Calculated properties

Zr₂Si (I4/mcm), off-stoichiometric, +0.2 at.% Si; PBEsol + transition-state theory with r²SCAN vibrations (remark: the same calculation in r2SCAN missed its lab check on diffusion in compounds; a lower path may exist); Ea(Zr, ∥ c, 300 °C) for net transport, non-tracer: 4.00 eV; log10 D_Zr (cm²/s) at 100 °C, ∥ c, net transport, not tracer: -58.0; log10 D_Zr (cm²/s) at 300 °C, ∥ c, net transport, not tracer: -39.2; log10 D_Zr (cm²/s) at 400 °C, ∥ c, net transport, not tracer: -33.9
ZrSi (Cmcm), 0.2 at.% excess Zr; RPBE + transition-state theory with r²SCAN vibrations (remark: the same calculation in r2SCAN missed its lab check on diffusion in compounds; a lower path may exist); Ea of the net-transport (non-tracer) diffusivity of Zr along b at 300 °C: 4.13 eV; log₁₀(Db / cm² s⁻¹) for net Zr transport at 100 °C (non-tracer): -58.6; log₁₀(Db / cm² s⁻¹) for net Zr transport at 300 °C (non-tracer): -39.0; log₁₀(Db / cm² s⁻¹) for net Zr transport at 400 °C (non-tracer): -33.7